Calculated properties

| compound | symmetry | case | functional | result |
|---|---|---|---|---|
| MoPt | Pmma | -1.6% biaxial strain in the (010) plane | MEAM (force field) | energy relative to the unstrained cell 13.72 meV/atom; mean in-plane stress, positive in tension -9.847 GPa |
| ZnN6 | C2 | +2% uniaxial strain along [100] | PBEsol | energy relative to the unstrained cell 0.365 meV/atom; uniaxial stress, positive in tension 0.429 GPa |